Simulation summary

PBEsol gives CaLi4Sb2 in R-3m a density of 3.488 g/cm³, a mean distance to the nearest neighbour of 2.798 Å, a lattice constant a of 4.629 Å, a lattice constant c of 23.96 Å and a mean distance from the Sb site to its 10 nearest neighbours of 2.968 Å.